First-principles data

We ran a mean-field microkinetic model on RPBE//rev-vdW-DF2 (worse than guessing on published processes) on Mo deposition on Mo(111) by thermal ALD (first pulse Mo((CH3)3CN)2(N(CH3)2)2, second pulse B2H6) (doses: 10 Pa for 2 s then 100 Pa for 10 s, with 5 s purges) (remark: this model missed its lab check; the model has no sink for the precursor's carbon, so any that stays limits growth; saturation is unsure, as dense layers rebuild the surface; no growth of Mo, with solid B favoured; that may be false, as this functional puts deposition too far uphill) and found that its net per-cycle Mo growth at 200 °C is 0.00 atoms/nm², its net per-cycle Mo growth at 300 °C is 0.00 atoms/nm² and its net per-cycle Mo growth at 400 °C is 0.00 atoms/nm².